{"compound": "LaLuO3 with the perovskite structure", "system": "film orientation (110), biaxial strain +2%, space group Pnma (No. 62)", "method": "PBEsol", "remark": "not checked against measurements", "lowest optical phonon frequency at q = 0 (20-atom cell, no non-analytic correction) [1/cm]": 78, "maximum optical phonon frequency at Γ (20-atom cell, LO–TO splitting neglected) [1/cm]": 631}
{"compound": "GdScO3 with the perovskite structure", "system": "(111)-oriented film under +2% biaxial strain, space group P21/c", "method": "PBEsol", "remark": "not checked against measurements", "lowest optical phonon frequency at q = 0 (20-atom cell, no non-analytic correction) [1/cm]": 84, "maximum optical phonon frequency at Γ (20-atom cell, LO–TO splitting neglected) [1/cm]": 654}
{"compound": "Hf-site-substituted SrHfO3 in the perovskite structure (1 Ge per 8 f.u.)", "system": "P-1, stress-free", "method": "PBEsol", "remark": "not checked against measurements; functionals give different space groups", "lowest optical phonon frequency at q = 0 (40-atom cell, no non-analytic correction) [1/cm]": 53, "maximum optical phonon frequency at Γ (40-atom cell, LO–TO splitting neglected) [1/cm]": 829}
{"compound": "rutile TiO2 with 1 Be for Ti and 1 W for Ti in 16 formula units", "system": "lowest arrangement found, stress-free, space group P1", "method": "PBEsol", "remark": "not checked against measurements; the rutile cell is partly reconstructed; the rutile cell can't hold a distortion that may lower it", "lowest optical phonon frequency at q = 0 (48-atom cell, no non-analytic correction) [1/cm]": 61, "maximum optical phonon frequency at Γ (48-atom cell, LO–TO splitting neglected) [1/cm]": 909}